First-principles data

Au$_{2}$Ag (Immm, No. 71) | GGA-PBEsol | DOS near E$_{F}$ (about ±0.4 eV): 0.259 states/eV per atom